Computed values

Bi2 Cr1 O6 Sc1 in P21/c, no. 14
functional: r2SCAN+U
bulk modulus B: 178 GPa

Nb2CoAl3 in P63/mmc
functional: r2SCAN
mean Bader effective charge Q_B of Nb: 0.46 e
mean Bader effective charge Q_B of Co: -2.86 e
mean Bader effective charge Q_B of Al: 0.65 e

Co1 F6 Li1 Tl1 in P42nm, no. 102
functional: r2SCAN+U
average Bader volume of Li: 3.1 Å³
average Bader volume of Tl: 15.0 Å³
average Bader volume of Co: 9.2 Å³
average Bader volume of F: 14.2 Å³

C12 Gd8 Rh5 in C2/m, no. 12
functional: r2SCAN
elastic stiffness C44: 55.1 GPa
elastic stiffness C55: 74.3 GPa
elastic stiffness C66: 49.6 GPa
elastic stiffness C15: -26.8 GPa
elastic stiffness C25: 8.7 GPa
elastic stiffness C35: -31.6 GPa

Y2MoO3(SeO3)3 in P-1
functional: r2SCAN
hydrostatic pressure coefficient of the energy gap: -1.6 meV/GPa
calculated hydrostatic deformation potential of the gap (dE_g/dlnV): 0.13 eV
calculated hydrostatic deformation potential of the lowest direct gap (dE/d ln V): -0.22 eV
incompressibility K: 80.8 GPa

YAl2Sn2 in Cmcm
functional: r2SCAN
5p orbital population per Sn atom (occupied states): 2.6
barycentre of the filled part of the Sn 5p band referenced to the Fermi energy: -3.07 eV

RbTl2YCl6 in R3
functional: HSE06
calculated bandgap energy: 5.28 eV

Ac1 O2 P1 Pu1 in Cmcm, no. 63
functional: r2SCAN
5f orbital population per Pu atom (occupied states): 5.0
Pu 5f-band center vs. VBM (occupied states): -1.25 eV
3p orbital population per P atom (occupied states): 3.6
P 3p-band center vs. VBM (occupied states): -1.74 eV
2p orbital population per O atom (occupied states): 4.6
O 2p-band center vs. VBM (occupied states): -3.74 eV

H5 La1 Ru1 in Immm, no. 71
functional: r2SCAN
conduction-band effective mass: 0.46 m0

Cs4HfSe4 in I-42m
functional: r2SCAN+rVV10
volume: 41.7 Å3/atom

Ge1 La3 Pd5 in Imma, no. 74
functional: r2SCAN
(ρλ)_max (worst transport axis): 38.6 ×10⁻¹⁶ Ω m²

C20H22O6 in C2
functional: r2SCAN+rVV10 shifted to the HSE06 gap
direct absorption onset at α = 1 μm⁻¹: 5.60 eV
calculated offset of the absorption onset above the band gap: 0.46 eV
direct absorption onset at α = 10 μm⁻¹: 5.67 eV
coefficient of direct absorption for 589 nm light: 0.00 per μm
ideal solar cell efficiency η (thickness L = 0.5 μm, direct absorption): 0.0 %

K2Ni(H2P2O7)2·2H2O in P-1, no. 2
functional: r2SCAN+U
B/G: 1.83
P-wave velocity V_P: 4.26 km/s
S-wave velocity V_S: 2.39 km/s
mean acoustic wave velocity: 2.66 km/s
Debye temp.: 353 K
minimum lattice thermal conductivity κ_min: 0.99 W m-1 K-1

CaPtGe in P21/c
functional: r2SCAN
ε_2^inter(3 eV): 11
ε_2^inter(5 eV): 6.7

Cl9 Mn2 Rb3 Sn1 in P-3m1, no. 164
functional: r2SCAN+U+rVV10
conduction-band density-of-states effective mass: 1.3 m0
effective density of states for electrons at T = 300 K: 3.8e+19 per cm³
splitting between the lowest CB and the next like-spin CB: 0.37 eV
m_h*: 1.4 m0
m_h* (DOS): 2.2 m0
hole effective density of states (Nv) at 300 K: 8.5e+19 per cm³

K4 S4 Sn1 in P42/nmc, no. 137
functional: r2SCAN+rVV10
NN Sn–S separation: 2.40 angstrom
NN K–S separation: 3.18 angstrom

Ga4 In3 Zn2 in C2/m, no. 12
functional: r2SCAN
reflectance at 450 nm: 86 %
reflectance at 550 nm: 86 %
reflectance at 633 nm: 87 %
reflectance at 650 nm: 87 %

Br4 Mn1 Na1 Tl1 in P21/m, no. 11
functional: r2SCAN+U+rVV10 shifted to the HSE06 gap
direct absorption onset at α = 1 μm⁻¹: 4.57 eV
calculated offset of the absorption onset above the band gap: 0.07 eV
direct absorption onset at α = 10 μm⁻¹: 4.75 eV
coefficient of direct absorption for 589 nm light: 0.00 per μm
ideal solar cell efficiency η (thickness L = 0.5 μm, direct absorption): 0.0 %

CaIrIn4 in Pmma
functional: r2SCAN
mean Bader effective charge Q_B of Ca: 1.38 e
mean Bader effective charge Q_B of Ir: -1.46 e
mean Bader effective charge Q_B of In: 0.02 e

Li4Ni3Mn(PO4)4 in Pm
functional: r2SCAN+U
average Bader volume of Li: 3.0 Å³
average Bader volume of Ni: 9.3 Å³
average Bader volume of Mn: 10.0 Å³
average Bader volume of P: 2.8 Å³
average Bader volume of O: 13.8 Å³

RhPt2Zn4 in I4/mmm
functional: r2SCAN
(ρλ)_max (worst transport axis): 21.9 ×10⁻¹⁶ Ω m²

Ag3 Ba4 Zn1 in Pmm2, no. 25
functional: r2SCAN
enthalpy of formation: -0.23 eV/atom

Co3 Si2 Sr1 in P6/mmm, no. 191
functional: r2SCAN
free-carrier plasma frequency: 4.05 eV
rms electron group velocity at E_F: 4.31 ×10⁵ m/s
ρλ: 13.9 ×10⁻¹⁶ Ω m²
lowest plasma frequency ω_p: 2.30 eV
plasma frequency along the direction where it is highest: 6.22 eV
resistivity–mean free path product along the best axis: 6.42 ×10⁻¹⁶ Ω m²

NbCoIrZn in F-43m, 193Ir Mössbauer spectrum
functional: r2SCAN
δ(Ir) relative to metallic Ir: 1.13 mm/s

SrIrAs2 in R-3m, 193Ir Mössbauer spectrum
functional: r2SCAN
δ(Ir) relative to metallic Ir: -0.49 mm/s

Ag1 La1 Se2 in Cc, no. 9
functional: r2SCAN+rVV10
4d orbital population per Ag atom (occupied states): 9.9
Ag 4d-band center vs. VBM (occupied states): -3.51 eV
5d orbital population per La atom (occupied states): 1.8
4f orbital population per La atom (occupied states): 0.2
La 4f-band center vs. VBM (occupied states): -1.50 eV
4p orbital population per Se atom (occupied states): 4.7

Sc6SbSe2S3 in C2/m, 121Sb Mössbauer spectrum
functional: r2SCAN
Sb isomer shift δ (vs. InSb): 1.50 mm/s
Sb quadrupole coupling constant: -1.50 mm/s
V_zz(Sb): 3.43 ×10²¹ V/m²
η of the EFG at Sb: 0.20

Sc2MnPtC in P4/mmm
functional: r2SCAN
logarithmic volume derivative of the magnetic moment: 0.80
incompressibility K: 133 GPa

Ca1 Eu2 O6 Te1 in R-3, no. 148
functional: r2SCAN
energy above the ground-state hull: 108 meV per atom
cohesive energy (E_coh): 5.14 eV/atom
volumetric mass density: 6.76 g/cm³
formation enthalpy with spin-orbit coupling: -2.555 eV/atom

Ir2 Ru3 W3 in Pmmm, no. 47
functional: r2SCAN
elastic stiffness C44: 270 GPa
elastic stiffness C55: 231 GPa
elastic stiffness C66: 225 GPa

CoPt3O8 in R-3m
functional: r2SCAN+rVV10
bulk modulus B: 91 GPa

Mn2 Sn1 in Pnma, no. 62
functional: r2SCAN
mean Bader effective charge Q_B of Mn: 0.30 e
mean Bader effective charge Q_B of Sn: -0.61 e